Calculations on NaAg2TlSe2 (11-20) (P-3m1) (t_film = 4.5 Å) with HISS+SOC yield a conduction band minimum below the vacuum level of 2.93 eV.
Calculations on a two-dimensional (2D) nanosheet of ZrSnSSe3 (Pm) (1-layer) with DFT (LDA) (remark: doubtful) yield a conduction band minimum below the vacuum level of 5.53 eV.